r2SCAN+SOC run on Ta5W2CN6 (space group P3m1), Ti substituting for W (site 2 of 2), 25% Ti finished: density of states within about 0.4 eV of the Fermi level = 0.293 states/eV per atom